- Sn2CGe in Pm, 3 GPa: MACE-MPA-0 (machine-learned potential) V/N 19.2 Å³/atom